{"compound": "bixbyite In2O3", "space_group": "Ia-3", "system": "vacancy of In, charge +1, spin 1, on the In site with 6 O at a mean 2.19 Å, about C1 symmetry, nucleus: In with 6 O at 2.07 to 2.29 Å, 2.29 Å from the atom with the most spin", "method": "HSE06", "remark": "a lower, rearranged state exists; the state is in doubt; the isotropic part lacks core polarization", "isotropic part of the ¹¹⁵In hyperfine interaction [MHz]": -36.3, "axial hyperfine parameter b for indium-115 (with A∥ = a + 2b) [MHz]": -0.55}
{"compound": "InGaZnO4", "space_group": "No. 10", "system": "S-for-O substitution, Ga and Zn ordered in rows, charge +3, spin 1/2, on the O site with 3 In and 1 Zn at a mean 2.12 Å, about C1 symmetry, nucleus: In with 6 O at 2.14 to 2.23 Å, 4.22 Å from the atom with the most spin", "method": "DD-PBE0 on HSE06 geometries", "remark": "this charge is never the stable one; the isotropic part lacks core polarization", "isotropic part of the ¹¹⁵In hyperfine interaction [MHz]": 1.95, "axial hyperfine parameter b for indium-115 (with A∥ = a + 2b) [MHz]": 7.76}